Calculated properties

Ag2MnTeO6 (space group P21/c) was studied in DFT (PBE), where its V/N equals 11.6 Å^3/atom.